DFT results

formula & space group & system & functional & remark & total spin moment per cell [Bohr magnetons] & maximum site-projected spin moment [Bohr magnetons] \\
\hline
ordered Sn$_{0.25}$Si$_{0.75}$O$_2$ & Cmmm & neutral point defect Vac$_{Si}$ (site 1 of 2), supercell size: 24 atoms & LDA & doubtful: the moment doesn't fit the electron count, so bands are partly filled on this k-mesh & 3.655 & 0.438 \\